We ran r²SCAN+U on MgFeSi2O6 (I4/m) and found that its magnetization M is 0.00 μ_B/atom.
We ran HSE06 on radium actinium copper selenide (RaAcCuSe3) (Cmcm) and found that its magnetization M is 0.00 μ_B/atom.
When the Au-Ag-In compound Au2AgIn (Pmmn) is calculated with r²SCAN, the G-modulus is 19 GPa and the Young's modulus E is 53 GPa.
When Ni3PbBiS2 (R-3m) is calculated with r²SCAN, the E_form is -0.33 eV atom⁻¹.
We ran PBE on potassium copper titanium sulfide (K2Cu2TiS4) (P42/mcm) and found that its volume per atom is 22.5 Å³/atom.
We ran PBE on tantalum ruthenium silicide (TaRuSi) (Ima2) and found that its crystallographic density Dx is 11.62 g/cm3, its energy relative to competing phases is 23 meV per atom, its atomization energy per atom is 7.12 eV atom⁻¹ and its DOS at EF is 0.64 per eV per atom.
When KAgBi2Te4 (R-3m) is calculated with HSE06, the calculated band gap is 1.23 eV.
We ran r²SCAN+rVV10 on the La-Lu-Bi compound LaLuBi (I4/mmm) (remark: the magnetic order is undecided) and found that its magnetization M is 0.00 μ_B/atom.
When zinc iron selenide (Zn3FeSe4) (P-4m2) (transition: Néel) is calculated with PBE force theorem, the Curie–Weiss temperature from the magnetic force theorem is -516 K, the magnon bandwidth from the magnetic force theorem is 87 meV and the magnon velocity from the magnetic force theorem is 36.0 km s⁻¹.
We ran r²SCAN on strontium nickel arsenide (SrNiAs) (P-6m2) and found that its magnetization M is 0.00 μ_B/atom.
When potassium barium niobium oxide (KBaNb2O6) (Fm-3m) is calculated with r²SCAN, the volume per atom is 13.3 Å³/atom.
We ran r²SCAN linear response on lead tungsten technetium oxide (Pb3W2Tc2O13) (P1) (transition: Néel) and found that its θCW (linear response) is -271 K.
We ran r²SCAN+rVV10 on IrSeBr (Pmn21) and found that its E_form is -0.17 eV atom⁻¹.
We ran r²SCAN on the Lu-Pt-Pb compound Lu2Pt2Pb (P42/mnm) and found that its crystallographic density Dx is 14.77 g/cm3, its energy relative to competing phases is -9 meV per atom, its atomization energy per atom is 5.68 eV atom⁻¹ and its DOS at EF is 0.43 per eV per atom.
When L10 NiPt (P4/mmm) is calculated with r²SCAN, the volume per atom is 13.1 Å³/atom.
When sodium lithium rhenium oxide (Na3LiRe4O16) (P-1) is calculated with HSE06, the E_form is -1.81 eV atom⁻¹.